BaCaGa2Si2 [P6_3/mmc, No. 194], neutral point defect Si_Ga, 36-atom host supercell
functional: r2SCAN
near-Fermi-level density of states (DOS, window half-width ≈ 0.4 eV): 0.345 states/eV per atom

cubic Laves phase TiCo2
functional: PBEsol+SOC
near-Fermi-level density of states (DOS, window half-width ≈ 0.4 eV): 1.415 states/eV per atom

ε-titanium monoxide, point defect Rh_Ti (3-fold site), 1 out of 18
functional: r2SCAN
near-Fermi-level density of states (DOS, window half-width ≈ 0.4 eV): 0.245 states/eV per atom

Mn2CoPdNi4 [Pmmm, No. 47], point defect Fe_Co, 1 out of 4
functional: r2SCAN
remark: doubtful: the cell isn't fully relaxed
near-Fermi-level density of states (DOS, window half-width ≈ 0.4 eV): 0.573 states/eV per atom
spin polarization near EF: -39.68 %
total magnetization of the cell: 50.31 μ_B
maximum local spin moment: 3.753 μ_B

TaNb2MoC2 [P3m1, No. 156], point defect Sn_Ta, 1 out of 4
functional: LDA
near-Fermi-level density of states (DOS, window half-width ≈ 0.4 eV): 0.393 states/eV per atom

G-phase Ti6Co7Al16, point defect Rh_Co (site 1 of 2), 1 out of 7
functional: optB88-vdW
near-Fermi-level density of states (DOS, window half-width ≈ 0.4 eV): 0.722 states/eV per atom

Nb2WMo [P4/mmm, No. 123], neutral point defect V_Nb, 32-atom host supercell
functional: HSE06
near-Fermi-level density of states (DOS, window half-width ≈ 0.4 eV): 0.613 states/eV per atom

TaPtS2Se2, Cl substituting for Se (next to 2 Pt and 1 Ta) in a sheet, 25% Cl
functional: r2SCAN
near-Fermi-level density of states (DOS, window half-width ≈ 0.4 eV): 0.347 states/eV per atom

TaNiTe2 [Pmna, No. 53], neutral point defect Ni_i, 32-atom host supercell
functional: r²SCAN+rVV10
near-Fermi-level density of states (DOS, window half-width ≈ 0.4 eV): 0.445 states/eV per atom

ZrPt2Se4Te2 [P3m1, No. 156], neutral point defect Zr_Pt (next to 3 Se and 3 Te), 36-atom host supercell
functional: HSE06+D3(BJ)
near-Fermi-level density of states (DOS, window half-width ≈ 0.4 eV): 0.121 states/eV per atom

MgPd4As2 [P1, No. 1], neutral point defect V_As (site 4 of 4), 28-atom host supercell
functional: PBEsol
near-Fermi-level density of states (DOS, window half-width ≈ 0.4 eV): 0.392 states/eV per atom

ZrWN2 [P-6, No. 174]
functional: LDA
near-Fermi-level density of states (DOS, window half-width ≈ 0.4 eV): 0.175 states/eV per atom

PtAg3 [Pm-3m, No. 221], point defect Co_Pt, 1 out of 8
functional: r2SCAN
remark: doubtful
near-Fermi-level density of states (DOS, window half-width ≈ 0.4 eV): 0.280 states/eV per atom
spin polarization near EF: -6.48 %

Si3C [P-1, No. 2], point defect P_Si (site 5 of 6), 1 out of 24
functional: LDA
near-Fermi-level density of states (DOS, window half-width ≈ 0.4 eV): 0.161 states/eV per atom

Sn2Ge3 [C2/m, No. 12], point defect B_Ge (site 2 of 3), 1 out of 18
functional: PBEsol
near-Fermi-level density of states (DOS, window half-width ≈ 0.4 eV): 0.131 states/eV per atom

Y5Si3 [Fmmm, No. 69], point defect Al_Si (10-fold site), 1 out of 12
functional: HSE06
near-Fermi-level density of states (DOS, window half-width ≈ 0.4 eV): 0.760 states/eV per atom

Nb8CN3 [P-3m1, No. 164]
functional: HSE06
near-Fermi-level density of states (DOS, window half-width ≈ 0.4 eV): 0.332 states/eV per atom

Sc2TaBC [C2, No. 5]
functional: r2SCAN
near-Fermi-level density of states (DOS, window half-width ≈ 0.4 eV): 0.491 states/eV per atom
Hill-averaged shear modulus GH: 86.96 GPa
modulus of elasticity (Hill average): 211.4 GPa
alloy formation enthalpy from the C2/c parent compounds Sc2TaC2 and Sc2TaB2: -7.546 meV atom⁻¹
Poisson's ratio νH in the Hill approximation: 0.216
polycrystalline P-wave velocity: 6.162 km s⁻¹

TiTaNb3 [P-1, No. 2], neutral point defect V_Ti, 30-atom host supercell
functional: r²SCAN+SOC
near-Fermi-level density of states (DOS, window half-width ≈ 0.4 eV): 1.334 states/eV per atom

HfNb3Mo2N6 [P3m1, No. 156], point defect Bi_Mo (site 2 of 2), 1 out of 8
functional: PBEsol
near-Fermi-level density of states (DOS, window half-width ≈ 0.4 eV): 0.365 states/eV per atom

Ta2FeIr2NiZn2 [P-4m2, No. 115], point defect In_Zn, 1 out of 8
functional: r2SCAN
remark: doubtful: it relaxed to a cell whose proportions differ from the given one's by over 8%
near-Fermi-level density of states (DOS, window half-width ≈ 0.4 eV): 0.506 states/eV per atom
spin polarization near EF: 13.61 %
total magnetization of the cell: 2.39 μ_B
maximum local spin moment: 1.914 μ_B

Co3Cu2Al2 [R3m], Ir substituting for Co (site 1 of 3), 16.7% Ir
functional: r2SCAN
near-Fermi-level density of states (DOS, window half-width ≈ 0.4 eV): 0.612 states/eV per atom
spin polarization near EF: -45.28 %
total magnetization of the cell: 9.162 μ_B
maximum local spin moment: 2.078 μ_B

TiW4Si10 [I4/mmm, No. 139], point defect Cr_W (site 1 of 2), doped with 12.5% chromium
functional: LDA
near-Fermi-level density of states (DOS, window half-width ≈ 0.4 eV): 0.215 states/eV per atom

In3SnBi [C2/m, No. 12]
functional: HSE06
remark: doubtful
near-Fermi-level density of states (DOS, window half-width ≈ 0.4 eV): 0.391 states/eV per atom